With HISS, we obtain for P on Si's site near the interface of SiO2 on Si(001) (model 3) (1.5 Å from interface 2 in a-SiO2, coordinated by 4 O) (remark: one site in one model; one charge is only metastable; includes a wider rearrangement of the stack; not converged with the cell's size; the same calculation in HSE06 missed its lab check) a thermodynamic transition level ε(+1/-1) relative to the Si valence band maximum of 1.81 eV and a thermodynamic transition level ε(0/-1) relative to the Si valence band maximum of 1.80 eV.